Simulation summary

Crystal  Space group  measured  Theory  Result
CdS (cadmium sulphide)  R3m  CdS (phase not stated): density = 4.82 g/cm³ (single crystal, hexagonal, class 6mm)  DFT (r2SCAN)  theoretical density 4.723 g/cm^3; average nearest-neighbor distance 2.545 Å; lattice parameter a 4.161 Å; cell length c 30.48 Å; Cd-site bond length averaged over the 4 nearest neighbours 2.546 Å
RhCuAl6  Cmmm  -  DFT (r2SCAN)  theoretical density 4.633 g/cm^3; average nearest-neighbor distance 2.632 Å; lattice parameter a 5.509 Å; unit-cell parameter b 15.24 Å; cell length c 2.803 Å; Rh-site bond length averaged over the 12 nearest neighbours 2.653 Å